Calculations on Sr2FeCrAsO3 (space group P4/nmm) with DFT (r2SCAN) yield an atomic volume of 15.3 A^3/atom.